Calculated properties

With LAK, we obtain for a Ga₃Al₃As₃Bi₂Sb(010) slab (Cm) (6.4 Å thick) (remark: doubtful: it includes the strain energy of another functional's geometry) a surface energy of 0.53 J/m².
Calculations on a Sc₂O₃(0001) slab (P3̄m1) (16.7 Å thick) with RPBE (remark: doubtful: it includes the strain energy of another functional's geometry) yield a surface energy of 0.24 J/m².
With PBE, we obtain for the (100) surface of Pb3Cd2Te5 (C2/m) (12.8 Å film) (remark: doubtful: it includes the strain energy of another functional's geometry) a surface energy of 0.25 J/m².
Calculations on a body-centered tetragonal In(001) slab (6.5 Å thick) with PBE (remark: doubtful: it includes the strain energy of another functional's geometry) yield a surface energy of 0.32 J/m². Measurements on In (I4/mmm) find a mean surface energy of 0.63 J/m² (generally measured just below the melting point).
With MACE-MPA-0 (machine-learned potential), we obtain for a ThAgPO(100) slab (P4/nmm) (4.0 Å thick) a surface energy of 0.96 J/m².
With r2SCAN+rVV10, we obtain for an ordered Sn₀.₅Ge₀.₅N(010) slab (Ima2) (11.5 Å thick) (remark: doubtful: it includes the strain energy of another functional's geometry) a surface energy of 1.41 J/m².
With MEAM (force field), we obtain for an alpha-Fe(110) slab (17.7 Å thick) a surface energy of 2.35 J/m². Experimentally, Fe (bcc, Im-3m) has a mean surface energy of 2.1 J/m².
With PBE, we obtain for a MnWO₄(001) slab (P2/c) (10.0 Å thick) (remark: doubtful: it includes the strain energy of another functional's geometry) a surface energy of 0.85 J/m².
Calculations on a Ru₂Si(001) slab (Pnma) (14.8 Å thick) with MACE-MPA-0 (machine-learned potential) yield a surface energy of 2.36 J/m².
With PBE, we obtain for a RuRh(112̄0) slab (R3̄m) (8.0 Å thick) (remark: doubtful: it includes the strain energy of another functional's geometry) a surface energy of 2.67 J/m².
With r²SCAN, we obtain for a TiW₂CN₂(112̄0) slab (P6̄m2) (7.2 Å thick) a surface energy of 3.49 J/m².
With PBE+D3, we obtain for the (001) surface plane of low cristobalite (SiO₂) (7.0 Å thick) (remark: doubtful: it includes the strain energy of another functional's geometry) a surface energy of 2.03 J/m². Measurements on SiO2 (amorphous, fused silica) find a mean surface energy of 0.3 J/m² (approximate, solid-vapour).